{"formula": "wurtzite GaN", "sg": "P63mc", "case": "vacancy of N, charge 0, spin 1/2, about Cs symmetry, nucleus: Ga with 3 N at 1.94 to 2.00 Å, 2.96 Å from the atom with the most spin", "xc": "PBEsol on HSE06 geometries", "remark": "the isotropic part lacks core polarization", "gallium-69 contact hyperfine constant [MHz]": 675, "b(⁶⁹Ga) (axial hf term, A∥ = a + 2b) [MHz]": 25.2}